With r2SCAN+rVV10, we obtain for cubic iron(110) on a rock-salt magnesium oxide (100) substrate, lattice match 2 a shortest distance across of 2.76 Å and an interface dipole of 2.10 eV.

Calculations on P42/mnm IrO2(110) on F-43m YPtSb(110) with r2SCAN+rVV10 yield a shortest distance across of 2.14 Å and an interface dipole of 2.50 eV.